{"formula": "a free-standing (100) film of 6 cation layers cut from polar orthorhombic (Pca21) HfO2", "case": "polar axis c, bare", "xc": "r²SCAN+rVV10", "remark": "the same calculation in HSE06 missed its lab check; the k-mesh can miss a band edge", "ionisation energy from the bulk band edge (mean of both faces) [eV]": 8.04}
{"formula": "Si-I", "case": "substitutional B paired with Fe at an interstitial site (B_Si–Fe_i), in its lowest form at each charge", "xc": "DD-r²SCAN", "relaxation volume ΔV_rel of the +1 charge state, Fermi energy at the valence band edge [Å3]": -10.5, "V_rel (q = +1, EF = CBM) [Å3]": -13.2, "lower bound over defect orientations of the formation energy change per unit tensile biaxial strain in the (001) plane, charge +1, Fermi level at VBM [meV/%]": 78, "max. slope of formation energy vs. (001) biaxial tensile strain across orientational variants of the defect, q = +1, EF = VBM [meV/%]": 84, "dE_f/dε for uniaxial stress ∥ [110] (ε > 0 in tension, q = +1, EF = E_VBM, min. over orientations) [meV/%]": 25, "max. dE_f/dε over orientations (uniaxial stress ∥ [110], tensile ε > 0, q = +1, EF = E_VBM) [meV/%]": 55}
{"formula": "bare Rh(111) slab", "case": "Cl atom (in Cl4Nb; bonded to Nb, and to Rh of the surface; one of 3 alike) of reacted NbCl5 (split into Cl4Nb (on Rh) and Cl (on Rh)), coverage 1.01 per nm²", "xc": "r²SCAN+rVV10", "remark": "other products may be lower", "bond distance R(Cl–Nb) [Å]": 2.45, "Cl(adsorbate)-Rh(surface) bond distance [Å]": 2.39, "height h above the top non-H atom of the adsorbate-free slab [Å]": 2.5}
{"formula": "t-phase Hf0.5Zr0.5O2 (space group P42/nmc) with 6.25 cation% Ti", "case": "clamped to the polar phase's (001) plane at -1% biaxial strain, in its own lowest orientation, one quasi-random Hf15Zr15Ti2O64 cell", "xc": "HSE06 on r²SCAN+rVV10 geometries", "remark": "the same calculation in r2SCAN+rVV10 missed its lab check", "energy difference from the polar Pca2_1 film, E − E_film(Pca2_1) [meV per formula unit]": 38.1}
{"formula": "unpassivated clean InP(110) surface", "case": "reaction Bi (adatom) + P (top layer) → Bi (top layer) + P (adatom) (an adatom's exchange into the top layer), 1.47 nm² cell", "xc": "transition-state theory on r²SCAN+rVV10", "remark": "not checked against measurements; a lower path may exist", "log k (base 10, s⁻¹), 400 °C": 1.6, "log k (base 10, s⁻¹), 550 °C": 3.6, "log k (base 10, s⁻¹), 700 °C": 4.9}
{"formula": "a 2-atom Pt cluster on Ag(111)", "case": "lowest form found, unreacted with the surface", "xc": "GGA-PBEsol", "remark": "the same calculation in r2SCAN+rVV10 missed its lab check", "average adatom–adatom binding energy per atom of the cluster, isolated-adatom reference (positive = attractive) [eV]": 0.36, "E_detach (one atom to an isolated adatom) [eV]": 0.72, "E_f/atom, referenced to the bulk metal [eV]": 1.81}
{"formula": "Nb(NH2)2 + O⁻ channel of DEA to gaseous NbO(NH2)2", "xc": "PBE0-D3(BJ)//ωB97X-D3(BJ)", "remark": "not checked against measurements", "thermochemical threshold at 0 K [eV]": 6.23}
{"formula": "Al(CH3)2* + TiCl4* ⟶ Al(CH3)2Cl* + TiCl3* step at the Al-terminated γ-TiAl (110) slab", "xc": "harmonic transition-state theory on rev-vdW-DF2", "remark": "this method missed its lab check on barriers; only an estimate, as no saddle converged", "log₁₀(k1/s⁻¹), forward step, per site with θ = 1 for each adsorbed reactant, T = 200 °C": 8.0, "log₁₀(k1/s⁻¹), forward step, per site with θ = 1 for each adsorbed reactant, T = 300 °C": 8.7, "log₁₀(k1/s⁻¹), forward step, per site with θ = 1 for each adsorbed reactant, T = 400 °C": 9.2, "log10 kb (s⁻¹ per site, unit coverages) at 300 °C": 9.7}
{"formula": "the gas-phase dissociative electron attachment e⁻ + InCl2(OSiMe3) → InCl(OSiMe3) + Cl⁻", "xc": "PBE0-D3(BJ)//ωB97X-D3(BJ)", "remark": "not checked against measurements", "thermochemical threshold at 0 K [eV]": 0.17}
{"formula": "Ir(111)-(2×2) with 0.25 ML of O in fcc sites", "case": "surface Ir atom (bonded to H and 9 Ir; 1.2 Å below the adsorbate-free surface's top heavy atom) beside intact adsorbed SiMe3(NHSiMe3), coverage 0.98 per nm²", "xc": "r²SCAN on r²SCAN+rVV10 geometries", "ground-state q_Bader(Ir) [e]": 0.00, "Ir Bader charge (core-hole state, incl. hole charge) [e]": -0.16}
{"formula": "the gas-phase reaction TaH2 → TaH + H", "xc": "PBE0-D3(BJ)", "remark": "not checked against measurements; spin-orbit coupling is treated only roughly; a ground state's spin is unsure", "reaction enthalpy for bond cleavage at 298 K [kJ/mol]": 308.9, "ΔrS(298 K, 1 bar) [J/(mol K)]": 87}
{"formula": "gas-phase dissociative ionization e⁻ + Re(O)Me → ReO⁺ + CH3 + 2 e⁻", "xc": "CCSD(T)//ωB97X-D3(BJ)", "remark": "not checked against measurements; some of this molecule's thresholds have a large triples correction; a ground state's spin is unsure", "thermochemical threshold at 0 K [eV]": 11.69}